transition-state theory on optB88-vdW//r2SCAN+rVV10 (no better than guessing on published processes) gives the initial uptake of RuO4 after the inhibitor bis(dimethylamino)dimethylsilane (100 Pa; a full layer wherever it stays) on clean Cu(111) vs. methylated amorphous SiO₂ as a proxy for SiOCH, with Si-CH₃ and OH densities of 2.8 and 1.4 nm⁻² (P_prec = 10 Pa) (remark: r2SCAN+rVV10 missed its lab check on sticking probabilities; first steps on ideal surfaces, not a film's selectivity; one patch of a glass that a learned potential made; the limits are for a further step that takes 1 s or no time; the slab may have a lower form; this approach missed its lab check on selectivity; uptake on Cu(111) may be too high; uptake on SiOCH may be too low) a lower bound on the base-10 logarithm of the uptake rate on Cu(111) relative to SiOCH at 150 °C of 0.1, a lower bound on the base-10 logarithm of the uptake rate on Cu(111) relative to SiOCH at 250 °C of 0.3, a lower bound on the base-10 logarithm of the uptake rate on Cu(111) relative to SiOCH at 350 °C of 0.6, an upper estimate of log10 of the uptake rate on Cu(111) relative to SiOCH at 150 °C of 2.8, an upper estimate of log10 of the uptake rate on Cu(111) relative to SiOCH at 250 °C of 5.5 and an upper estimate of log10 of the uptake rate on Cu(111) relative to SiOCH at 350 °C of 7.3.